| Formula | Symmetry | System | Functional | Remark | Result |
|---|---|---|---|---|---|
| monolayer GaS on a polar monolayer of CuGaP2Se6 | - | √3×√3 on 1×1 cells, rotated by 30°, the polar layer strained to fit, the polar layer's dipole away from GaS, which lies on its side without the Cu | HSE06 on r2SCAN+rVV10 geometries | not checked against measurements | valence band offset (GaS VBM minus polar-layer VBM) -0.529 eV; GaS VB edge position relative to E_vac below the polar layer -6.325 eV |
| β-Ga₂O₃ | C2/m, monoclinic | pair made of a sulfur substitutional on oxygen and a magnesium substitutional on gallium (S_O–Mg_Ga), charge 0, spin 1/2, on the O site with 3 Ga at a mean 1.91 Å and the Ga site with 6 O at a mean 2.00 Å, about C1 symmetry, nucleus: Ga with 6 O at 1.92 to 2.07 Å, 3.19 Å from the atom with the most spin | PBEsol on HSE06 geometries | this charge is never the stable one; the isotropic part lacks core polarization | gallium-69 contact hyperfine constant -21.9 MHz; dipolar hyperfine coupling T(⁶⁹Ga) (A∥ = A_iso + 2T) -0.30 MHz |
| GaN(000-1)-(2×2)-Ga_ad, clean surface | - | reaction NH2N(CH3)2(g) → NH2* + N(CH3)2* (dissociative adsorption; NH2 goes to the N rest atom and N(CH3)2 to the Ga adatom) at an adatom and the nearest rest atom (bare Ga and bare N), 1.05 nm² cell | r2SCAN+rVV10 | - | R(N-N) in the transition-state geometry, new bond 2.17 Å; transition-state interatomic distance of the N–Ga bond made in the reaction 1.93 Å; transition-state interatomic distance of the N–N bond broken in the reaction 2.13 Å; lower bound on the imaginary mode frequency at the first-order saddle point 472 cm⁻¹ |
| aqueous cleavage of the Si-O bond of Si(OSi(OH)3)2(OH)-OSi(OH)3 (a cluster model of SiO2) by H3PO4 | - | 3 further explicit waters, etchant at 1 mol/L, associative path | PBE0-D3(BJ)/SMD//B3LYP-D4 | this method missed its lab check | Gibbs free energy barrier at 25 °C (largest rise from the reactants or any preceding minimum) 75.6 kJ/mol; decadic logarithm of the Eyring–Polanyi rate per bond in s⁻¹ at 25 °C with etchant at 1 mol dm⁻³ -0.4 |